First-principles data

AlMoRh (I4mm) by DFT (r2SCAN) → electronic DOS in a window of about ±0.2 eV centered on the Fermi energy 0.575 states/eV per atom, average vF 3.056 10⁵ m/s, intraband plasma frequency ωp (isotropic average) 3.639 eV, intraband plasma energy for polarisation parallel to the basal plane 4.051 eV, unscreened plasma frequency along c 2.627 eV, orientationally averaged ρλ figure of merit 15.87 10⁻¹⁶ Ω m²
Cu3Te (Pm-3m) by DFT (r2SCAN) → electronic DOS in a window of about ±0.2 eV centered on the Fermi energy 0.181 states/eV per atom, average vF 10.38 10⁵ m/s, intraband plasma frequency ωp (isotropic average) 6.260 eV, orientationally averaged ρλ figure of merit 14.41 10⁻¹⁶ Ω m²
YPdAgGe2 (I-4m2) by hybrid DFT (HSE06) → electronic DOS in a window of about ±0.2 eV centered on the Fermi energy 0.264 states/eV per atom, shear modulus (VRH average) 42.91 GPa, Young's modulus E in the Hill approximation 113.8 GPa, elastic tensor component C11 153.9 GPa, elastic tensor component C12 72.99 GPa, elastic tensor component C13 89.12 GPa
LaAl2Si2 (P-3m1), +1% biaxial strain in the (0001) plane by r2SCAN+rVV10 → electronic DOS in a window of about ±0.2 eV centered on the Fermi energy 0.359 states/eV per atom, strain energy 1.716 meV per atom, direction-averaged in-plane stress σip (positive for tension) 1.257 GPa